Simulation summary

compound & symmetry & case & functional & calculated bandgap [eV] & measured \\
\hline
Li5PS4Cl2 & Amm2 & -0.75% uniaxial strain along [010] & rev-vdW-DF2 & 2.49 & - \\
LiTaO3 & C2/c & - & PBE0@PBE & 6.76 & LiTaO3 (R3c): band gap = 4.8 eV \\
CdZnTe2 & P-4m2 & - & HSE06@PBE & 1.45 & - \\
MgCd2ZnTe4 & Cm & - & r2SCAN & 1.62 & - \\
IrAgCd4Al2 & R3m & on the lattice of IrAgCd4In2 & PBEsol & 0.00 & - \\
Na2Au2TeSe & P4mm & under 1 GPa pressure & LDA & 0.00 & - \\
CuBr & - & 2D sheet, using the CuI cell parameters & LDA & 1.50 & - \\
CoAl & P2_13 & uniaxial strain ∥ [001]: -1% & PBEsol & 0.00 & unstrained CoAl (Pm-3m): band gap = 0 eV (metallic, no gap) \\
SiGeN2O & Cc & -1% uniaxial strain along [100] & HSE06@PBE & 5.28 & - \\
Li2SrGa2 & I4/mmm & under biaxial strain of +3% in the (001) plane, other dimensions fixed & PBEsol & 0.00 & - \\
HfTaMoSi6 & P2 & (100) in-plane biaxial strain of +3.6% & PBEsol & 0.00 & - \\
GeSi2O6 & C2 & +1.5% biaxial strain in the (001) plane & PBE0@PBE & 7.21 & - \\
Mg3Zn5O8 & P3m1 & ordered, space group P3m1, 12% unlike pairs & HSE06 & 2.87 & - \\
HfTiN & Cmmm & (100) in-plane biaxial strain of -3% & optB88-vdW & 0.00 & - \\
rock salt CsCl & Fm-3m & - & HSE06@PBE & 6.17 & CsCl (CsCl type, Pm-3m): band gap = 8.3 eV (mostly low-temperature values) \\
Na2Te & Pnma & - & HSE06 & 2.35 & - \\